First-principles data

## tetragonal CaMg4Ge3 [P4/mmm]
LDA results
density of states within about 0.2 eV of the Fermi level: 0.223 states/eV per atom